First-principles data

CH3CH2I* → C2H5* + I* on Ru(0001) precovered with 0.6 cymene nm⁻² (1.59 nm² cell, cymene: p-cymene) was studied in r²SCAN+rVV10//rev-vdW-DF2 (remark: the same calculation in rev-vdW-DF2 missed its lab check on clean surfaces' barriers; the clean surface's cell may differ in width), where its energy of the transition state less that on the clean surface, both relative to the gas equals 0.40 eV. the aqueous oxidation of the Si-Si bond of SiH(NH2)2-SiH3 (a cluster model of silicon-rich nitride) by H2O2 (multistep oxidation in 1 M etchant with 3 extra explicit solvent waters) was studied in ωB97M-V/C-PCM//B3LYP-D4 (remark: this method missed its lab check; no saddle was found, so a constrained structure stands in for it), where its Gibbs energy of the first transition state relative to the separated reactants (Si-O forms, 25 °C) equals 64.8 kJ/mol. a shorted capacitor with tetragonal (P42/nmc) ZrO2(100) meeting the terminal N plane of TiN(111) at both interfaces (8 cation planes thick, polar-phase lattice imposed, pseudocubic Miller indices, fourfold axis in the interface plane along the polar phase's long axis, rock-salt TiN strained to the film, atomically sharp single-domain model) was studied in PBEsol with a finer k-mesh on r²SCAN+rVV10 geometries (remark: the same calculation in HSE06 missed its lab check; an electrode reconstructed), where its electron barrier (mean of both interfaces) equals 1.56 eV and its hole barrier (mean of both interfaces) equals 2.47 eV. Cadmium replacing molybdenum in dimolybdenum carbide (Pbcn, orthorhombic) was studied in r2SCAN (remark: not checked against measurements), where its solution energy (against bulk Cd and bulk Mo) equals 2.72 eV. Cl on O's site in amorphous InGaZnO4 of low density (5.53 g/cm³) (at an O site originally bonded to Ga at 1.81 Å, Ga at 1.90 Å, In at 2.14 Å) was studied in HSE06 (remark: a learned potential made the glass; not checked against measurements; one site in one model), where its reaction energy of filling the O vacancy (negative if favourable) (from ½Cl2, charge 0 when empty and +1 when filled, Fermi level at the conduction band minimum) equals -1.70 eV and its reaction energy of filling the O vacancy (negative if favourable) (from ½Cl2, charge +2 when empty and +1 when filled, Fermi level at the conduction band minimum) equals -1.41 eV. An Al atom (bonded to 5 O at 1.75 to 2.01 Å; 3.0 Å from the defect's centre; 3.1 Å into the amorphous Al2O3 from the interface) at an O vacancy with added S (charge +6; 0.9 Å into the amorphous Al2O3 from the interface) in a stack of amorphous Al2O3 on amorphous InGaZn4O7 was studied in HSE06 ΔSCF (remark: atoms' shifts narrowly missed their lab check; one small model of the interface; includes a wider rearrangement of the stack; an unsure alignment; atoms move off their sites; the passivant doesn't stay bonded at the defect; the frozen core made Al's shifts 12% off in test molecules), where its core-level Al 2p binding-energy shift (relative to the mean line inside the amorphous Al2O3 without the defect) equals 1.67 eV. Within r²SCAN on HSE06 geometries, the oxygen–oxygen complex (O_N–O_N) in wurtzite aluminum nitride (P63mc, hexagonal) (charge +1, spin 1/2, about Cs symmetry, nucleus: Al with 3 N at 1.85 to 1.88 Å and 1 O at 1.87 Å, 3.21 Å from the atom with the most spin, mean of 2 alike) (remark: this charge is never the stable one) is found to have a quadrupole coupling eQVzz/h of ²⁷Al of 10.2 MHz and a net spin on the atom (in its Voronoi cell) of 0.010 electrons. Within r²SCAN ΔSCF, a metal with a share of the trapped electrons at an O vacancy holding one H (charge -1; with two electrons trapped on metals) in amorphous gallium-zinc oxide (2:1 Ga:Zn) (remark: not checked against measurements; a learned potential made the glass; some sites may ionize in a larger cell; some sites include a lasting rearrangement of the glass) is found to have a scatter (1σ) of the core-level Ga 2p binding-energy shift (over 40 sites where that is Ga) of 0.24 eV and a scatter (1σ) of the core-level Zn 2p binding-energy shift (over 11 sites where that is Zn) of 0.32 eV. Within TASK, a regular Ga atom (as a self-trapping site) near the interface of amorphous Al2O3 on amorphous InGa3Zn2O8 (4.1 Å into the amorphous InGa3Zn2O8 from interface 1, at a site bonded to 4 O) (remark: one site in one model; shallow levels aren't counted) is found to have a stable charge across the gap of amorphous InGa3Zn2O8 of 0.00 e. Within binary-encounter-Bethe (BEB) theory on G0W0 levels//ωB97X-D3(BJ), gaseous GeCl (name: chlorogermylidyne radical) (remark: not checked against measurements) is found to have a total electron-impact ionization cross section at 50 eV of 7.70 Å², a total electron-impact ionization cross section at 70 eV of 7.62 Å², a total electron-impact ionization cross section at 100 eV of 6.99 Å², a total electron-impact ionization cross section at 200 eV of 5.11 Å², a total electron-impact ionization cross section at 500 eV of 2.81 Å² and a total electron-impact ionization cross section at 1000 eV of 1.66 Å². Within r²SCAN+rVV10 on r²SCAN geometries, an Ni atom inserted into amorphous GeO2 (q = -1 e, Fermi level in mid-gap, arithmetic mean over the global-minimum sites of the cells) (remark: not checked against measurements; a learned potential made the glass; charge or spin leaves the guest in some cells) is found to have a solution energy (against bulk Ni) of 2.94 eV and a solution energy (against a free Ni atom) of -1.91 eV. Within HISS, nickel replacing lanthanum in hexagonal lanthanum oxide (P-3m1, trigonal) (total spin moment of 4 μB in the +1 charge state and 3 μB in the 0 charge state) (remark: the same atoms are lower as another defect; such values missed their lab check) is found to have a vertical emission energy if radiative (electron capture at charge +1) of 3.39 eV and a vertical photoionization energy (electron release from charge 0) of 5.78 eV. Reacted HCl (split into Cl (with no bond to the surface) and H (on O)) on OH-terminated α-Al2O3(0001) with terminal and bridging OH densities of 5.1 and 5.1 nm⁻², respectively (coverage 0.73 × 10¹⁴ cm⁻²) was studied in r²SCAN on r²SCAN+rVV10 geometries (remark: other products may be lower), where its shift of the vacuum level by the adsorbate (relative to the adsorbate-free surface) equals -0.36 eV. Within r²SCAN ΔSCF on r²SCAN+rVV10 geometries, a surface Ti atom (bonded to 5 N, and to In of the adsorbate; 0.1 Å below the adsorbate-free surface's top heavy atom; one of 2 alike) beside the adsorbed product of the step InMe2* → InMe* + Me* (earlier: InMe3 dissociates at its bond to Me) on bare, unpassivated (100) TiN (coverage 0.86 × 10¹⁴ cm⁻²) (remark: its lab check passed, but had no case like this; the program warned about the relaxation's electronic state; its calibration, in a metal, may not carry over; the product may have lower forms) is found to have a core-level Ti 2p3/2 binding energy (from the Fermi level, calibrated to one measured line) of 454.71 eV. Mg on Ga's site next to interstitial F in wurtzite GaN (P63mc) (charge -1, spin 1/2, about Cs symmetry, nucleus: N with 4 Ga at 1.94 to 1.96 Å, 2.77 Å from the atom with the most spin) was studied in HSE06, where its principal ¹⁴N hyperfine value (smallest in size) equals 9.35 MHz, its principal ¹⁴N hyperfine value (middle in size) equals 9.47 MHz, its principal ¹⁴N hyperfine value (largest in size) equals 21.4 MHz and its core-polarization part of the isotropic ¹⁴N hyperfine coupling equals -3.83 MHz. aqueous-phase H2SO5 oxidation of the Ge-H bond in GeH3-H (3 extra waters included explicitly, relative to the preassociated etchant at 1 M, single-step oxidation path) was studied in ωB97M-V/SMD//B3LYP-D4 (remark: this method missed its lab check; B3LYP-D4 and ωB97M-V disagree, so the saddle may be misplaced; probably too high, as this functional overestimates saddles with a long O-O bond; ωB97M-V's barriers for Ge and SiGe are far above those from measured etch rates), where its Gibbs energy barrier at 25 °C (largest rise from the reactants or any minimum reached first) equals 132.0 kJ/mol and its log10 of the Eyring rate per bond in s⁻¹ (25 °C, 1 mol/L of preassociated etchant) equals -10.3. Within r²SCAN on r²SCAN+rVV10 geometries, a surface O atom (bonded to H and Si, and to Hf of the adsorbate; donating an H bond to O; 0.1 Å above the adsorbate-free surface's top heavy atom) beside the adsorbed product of the step O-Hf(NEtMe)3* + O → O-HfO(NEtMe)2* + NEtMe (earlier: Hf(NEtMe)4 binds at O-H and loses NEtMe as HNEtMe) on (101) surface of α-cristobalite SiO2 with a single-silanol density of 4.9 nm⁻² (coverage 0.61 × 10¹⁴ cm⁻²) (remark: the product may have lower forms) is found to have a Bader charge of O (ground state) of -1.50 e and a Bader charge of O (with the core hole, counting its charge) of -0.90 e. Cleavage along a (100) plane doped with Ru at Cu sites in copper (Fm-3m, cubic) (3.92 Ru atoms/nm² (1 per 4 primitive surface cells), charge-neutral supercell, cleaved between atomic layers 1.79 Å apart, Ru on the relaxed cleavage surface) was studied in r2SCAN, where its Bader charge of Ru equals -0.12 e, its shortest Ru-Cu distance equals 2.529 Å, its height of Ru above the outermost host atom equals 0.08 Å and its magnetic moment of Ru equals 1.39 μB. Within r²SCAN on HSE06 geometries, rhenium replacing gallium in β-gallium oxide (charge +3, spin 1/2, on the Ga site with 6 O at a mean 2.00 Å, about Cs symmetry, nucleus: O with 1 Re at 1.88 Å and 2 Ga at 1.92 to 2.13 Å, 1.88 Å from the atom with the most spin, mean of 2 alike) (remark: in a test radical the isotropic part was over 25% off the all-electron value) is found to have an isotropic ¹⁷O hyperfine coupling a of -7.06 MHz and an axial ¹⁷O hyperfine coupling b (A∥ = a + 2b) of -11.5 MHz. Within r²SCAN on HSE06 geometries, As on Si's site next to Be on Si's site in 4H-SiC (P63mc) (4H polytype, charge 0, spin 1/2, on the hexagonal site of Si and the quasi-cubic site of Si, about C1 symmetry, nucleus: C with 3 Si at 1.86 Å, with the most spin) (remark: in a test radical the isotropic part was over 25% off the all-electron value) is found to have an isotropic ¹³C hyperfine coupling a of 106 MHz and an axial ¹³C hyperfine coupling b (A∥ = a + 2b) of 51.6 MHz. Within harmonic transition-state theory on RPBE//rev-vdW-DF2, the reaction TaH2Cp2* → TaH2(Cp)* + (Cp)* on N-terminated ε-TaN(10-11) is found to have a log10 of the backward rate constant in s⁻¹ (300 °C, per site at unit coverages) of -0.5. CHOH(a) → CH(a) + OH(a) on Ir(111) precovered with 5.8 × 10¹⁴ CH3C/cm² (surface cell area 1.03 nm²) was studied in optB88-vdW//rev-vdW-DF2 (remark: the same calculation in rev-vdW-DF2 missed its lab check on clean surfaces' barriers), where its activation barrier from the adsorbed reactant equals 0.66 eV, its reverse activation barrier from the separately adsorbed products equals 0.80 eV and its energy of the transition state less that on the clean surface, both relative to the gas equals 0.32 eV. the reaction Al(CH3)3* → Al(CH3)2* + CH3* on Al-terminated RuAl(100) precovered with 1.9 dmbd per nm² (1.61 nm² cell, dmbd: 2,3-dimethylbutadiene) was studied in harmonic transition-state theory on r²SCAN+rVV10//rev-vdW-DF2 (remark: the same calculation in rev-vdW-DF2 missed its lab check on clean surfaces' barriers), where its log10 of the forward rate constant in s⁻¹ (200 °C) equals -0.1, its log10 of the forward rate constant in s⁻¹ (300 °C) equals 2.3, its log10 of the forward rate constant in s⁻¹ (400 °C) equals 3.9 and its log10 of the reaction probability per collision from the gas (300 °C, if the layer doesn't block it) equals -6.3. Within HSE06, the chlorine–aluminum complex (Cl_O–Al_Zr) in m-zirconia (charge -1, spin 1/2, on the O site with 3 Zr at a mean 2.09 Å, about C1 symmetry, nucleus: Zr with 7 O at 2.03 to 2.33 Å, 3.96 Å from the atom with the most spin) (remark: not checked against measurements) is found to have a quadrupole coupling eQVzz/h of ⁹¹Zr of -32.0 MHz and a field-gradient asymmetry η of 0.32.